When Zn-segregated Ru(0001)/TiN(001) coincidence interface (solute coverage 1 atom per 1.01 nm², 16:11 coincidence cell, 4.3° rotation, TiN strained 3.1% and -0.2%) is calculated with RPBE (remark: not checked against measurements; an idealized interface, with no sites tried inside the TiN), the segregation energy from a substitutional site in bulk Ru (negative if bound) (most stable site) is -1.06 eV. We ran RPBE on Hf at the (11-21)[1-100] symmetric tilt grain boundary in hcp Ru (one solute atom per 0.84 nm²) (remark: the same calculation in r2SCAN missed its lab check) and found that its segregation energy from a substitutional site in bulk Ru (negative if bound) (most stable site) is -0.46 eV. When Nb segregated to the coincidence interface between Ru(0001) and O-terminated alpha-quartz SiO2(0001) (solute coverage 1 atom per 0.82 nm², 13:4 coincidence cell, 13.9° rotation, SiO2 strained -0.9% and -0.9%) is calculated with r2SCAN meta-GGA (remark: not checked against measurements; an idealized interface, with no sites tried inside the SiO2; may depend strongly on the coverage), the segregation energy from a substitutional site in bulk Ru (negative if bound) (most stable site) is -2.36 eV. We ran r2SCAN+rVV10 on Si at the coincidence interface of Ru(0001) with two sheets of graphene (substituting for Ru 3.3 Å from the interface plane, one solute atom per 0.82 nm², matched at 13:16 surface cells, rotated by 13.9°, graphene strained by -1% and -1%) (remark: not checked against measurements; an idealized interface, with no sites tried inside the graphene) and found that its segregation energy from a substitutional site in bulk Ru (negative if bound) is -0.15 eV.